Simulation summary

Hf2MoN2Zr in Amm2, No. 38; DFT (PBEsol); lowest zone-center optical phonon frequency (negative if imaginary) -31.40 cm⁻¹
TaNiAgAl in F-43m; HSE06 hybrid DFT; lowest zone-center optical phonon frequency (negative if imaginary) 142.8 cm⁻¹
Ba3Bi4Sc2 in C2/m, No. 12; PET-MAD-S 1.6+D3(BJ) (machine-learned potential); lowest zone-center optical phonon frequency (negative if imaginary) 46.05 cm⁻¹
BaO4Sr in C2/m, No. 12; SevenNet-0 (machine-learned potential); lowest zone-center optical phonon frequency (negative if imaginary) 70.43 cm⁻¹
SrVMnP2 in I-4m2; rVV10 (remark: doubtful); lowest zone-center optical phonon frequency (negative if imaginary) 106.2 cm⁻¹
In2Rh in Fm-3m, No. 225; AM05; lowest zone-center optical phonon frequency (negative if imaginary) 144.1 cm⁻¹
CGe11Si2 in R3m; PET-OMat-S (machine-learned potential); lowest zone-center optical phonon frequency (negative if imaginary) 38.18 cm⁻¹
As4GaIn7P4 in Pm, No. 6; PET-OMat-S (machine-learned potential); lowest zone-center optical phonon frequency (negative if imaginary) 37.93 cm⁻¹
K2S5 in C2/m, No. 12; DFT (PBEsol); lowest zone-center optical phonon frequency (negative if imaginary) -101.7 cm⁻¹; average electronic part of the relative permittivity 7.223; zero-frequency electronic refractive index (directional average) 2.688
CaMgRb2Sb2 in P-4m2, No. 115; optB88-vdW; lowest zone-center optical phonon frequency (negative if imaginary) 55.69 cm⁻¹
GaO4Ta in C2/m, No. 12; PET-OMat-S (machine-learned potential); lowest zone-center optical phonon frequency (negative if imaginary) 83.73 cm⁻¹
CSi6Ta10 in P-31m, No. 162; PET-OMat-S (machine-learned potential); lowest zone-center optical phonon frequency (negative if imaginary) 93.67 cm⁻¹
MgCdZn2O4 in Cmmm; PET-OMat-S (machine-learned potential); lowest zone-center optical phonon frequency (negative if imaginary) -105.3 cm⁻¹
AgCu7 in Fm-3m, No. 225; DFT (PBEsol); lowest zone-center optical phonon frequency (negative if imaginary) 94.64 cm⁻¹
B1 CCr, -2% biaxial strain parallel to (001); r2SCAN meta-GGA (remark: doubtful); lowest zone-center optical phonon frequency (negative if imaginary) 375.9 cm⁻¹
O3RuTi in R-3m, No. 166; DFT (PBEsol); lowest zone-center optical phonon frequency (negative if imaginary) -507.5 cm⁻¹
InNi2U in Fm-3m, No. 225, +3.6% biaxial strain parallel to (001); DFT (PBEsol); lowest zone-center optical phonon frequency (negative if imaginary) -64.96 cm⁻¹
Ag2Cl6InNa in R3, No. 146; r2SCAN meta-GGA; lowest zone-center optical phonon frequency (negative if imaginary) 40.04 cm⁻¹
C4H8I4Sn in P-421c, No. 114, pressurized to 4.5 GPa; r2SCAN+D3(BJ); lowest zone-center optical phonon frequency (negative if imaginary) -27.85 cm⁻¹
Ag5SbSn in P4/mmm, No. 123; SevenNet-0 (machine-learned potential) (remark: doubtful: it relaxed to a cell whose proportions differ from the given one's by over 8%); lowest zone-center optical phonon frequency (negative if imaginary) 51.96 cm⁻¹
MnTe4TiV in Cm, No. 8; PET-OMat-S (machine-learned potential) (remark: not the ground state); lowest zone-center optical phonon frequency (negative if imaginary) 61.11 cm⁻¹
Au2CuIn in Pmmn, No. 59; PET-OMAD-S (machine-learned potential); lowest zone-center optical phonon frequency (negative if imaginary) 44.38 cm⁻¹
Co2Mg3Y2 in Cmmm, No. 65; HSE06 hybrid DFT; lowest zone-center optical phonon frequency (negative if imaginary) 76.51 cm⁻¹
V4GaGe in P4/mmm; PET-MAD-S 1.6 (machine-learned potential); lowest zone-center optical phonon frequency (negative if imaginary) 128.9 cm⁻¹